Within HSE06 ΔSCF on r2SCAN+rVV10 geometries, a C atom (in C6H18N3Sn; bonded to 3 H and N; one of 6 alike) of the adsorbed product of the step O-H* + Sn(NMe2)4 → O-Sn(NMe2)3* + HNMe2 on amorphous SiO2 with a surface OH density of 4.1 nm⁻² (θ = 0.69 nm⁻²) (remark: not checked against measurements; one small patch, and a learned potential made the glass; the surface is metastable, as it has a lower form; the product may have lower forms) is found to have a ΔEB(C 1s) vs. gas-phase Sn[N(CH3)2]4 (C bonded to 3 H and N) of 0.46 eV.